Calculated properties

* LuAuGe (P63mc, hexagonal), r2SCAN structure: PBEsol + Boltzmann transport with a constant relaxation time (remark: the same calculation in r2SCAN missed its lab check on Hall coefficients for a constant mean free path; the mean Hall coefficient's sign depends on the scattering that is assumed) ordinary RH (B ∥ a, B → 0, 295 K) 55.8 ×10⁻¹⁰ m³/C, ordinary weak-field Hall coefficient at 295 K with the field along the c axis (negative for electron-like carriers) 70.1 ×10⁻¹⁰ m³/C, 295 K ordinary Hall coeff. (low field, avg. over directions, − for electrons, + for holes) 60.6 ×10⁻¹⁰ m³/C
* InP (F-43m, cubic), Si substituting for In at the P core of a 30° Shockley partial, Burgers vector 1/6⟨112⟩, line along ⟨110⟩, glide plane (111), core structure: glide set, with its core atoms paired along the line, one defect per 16.7 Å of line: HSE06 on r2SCAN geometries (remark: not checked against measurements; includes the potential of a charged line, which depends on the cell) charge transition level ε(+1/-1) at the dislocation core, relative to the bulk VBM 1.03 eV
* CrB-type ScSi (Cmcm), r2SCAN structure, axes c < a < b: r2SCAN + Boltzmann transport with a constant mean free path (remark: this method missed its lab check; so anisotropic that a polycrystal's value can lie far from the mean) apparent Hall density at T = 295 K based on the magnitude of the average RH 4.64 ×10²² cm⁻³, Hall mobility μH at 295 K per nanometer of mean free path 0.899 cm²/(V s)
* bare (-111) surface of monoclinic HfO2, surface Hf atom (bonded to 6 O and H; 0.9 Å below the adsorbate-free surface's top heavy atom) beside reacted B2H6 (rearranged), coverage 0.76 per nm²: r2SCAN on r2SCAN+rVV10 geometries (remark: other products may be lower) Bader atomic charge q(Hf) in the electronic ground state 2.62 e, Bader atomic charge q(Hf) in the core-hole final state, hole charge counted 2.74 e
* dimerized Si(100)-(2×1) with one terminal Si-Cl bond per dimer atom, etch step (*Ge)2(*GeCl)SiCl + HCl(g) → (*Ge)(*GeCl)SiCl2 + *GeH (HCl breaking the Si-Ge back bond; Ge in place of three of the site's Si neighbours), 1.18 nm² cell: r2SCAN+rVV10 (remark: its k-points omit Γ, so the gap may be too wide) slab valence band maximum (VBM) including surface states, relative to vacuum, before reaction -6.22 eV, E_LUMO − E_vac of the slab before reaction -4.70 eV
* Zn(C2H5)* dissociation into Zn* and C2H5* on Ru(0001): RPBE//rev-vdW-DF2 ETS − EIS, with the adsorbed reactant as initial state 0.75 eV
* *OCHNCHO + *O → *OCHNCO + *OH on Cu(111): rev-vdW-DF2 carbon-hydrogen distance in the activated complex (bond being broken) 1.46 Å, forming H-O bond distance at the TS 1.19 Å, imaginary frequency of the transition state (magnitude, rigid slab) 1354 cm-1, transition-state net Bader charge of the adsorbate -1.57 e, change in forward activation energy on including zero-point energy -0.19 eV
* non-crystalline InGaZnO4, O atom (neighbours Ga at 1.84 Å (which has 5 O), Zn at 1.97 Å (4 O), In at 2.10 Å (4 O)), defect-free, quenched sample 6, 1 eV broadening, energy scale calibrated to ZnO's measured peak: r2SCAN with a full core hole (remark: such values missed their lab check; a learned potential made the glass) rising-edge energy at 0.25 Mb in the O K-edge absorption spectrum 531.08 eV, E_centroid (O K-edge XAS, 528–548 eV) 538.84 eV, energy of the 1st of 3 peaks in the oxygen K-edge X-ray absorption spectrum 534.6 eV, position of the 2nd of 3 oxygen K-edge absorption peaks 539.0 eV, E_peak (O K-edge absorption, peak 3 of 3) 545.6 eV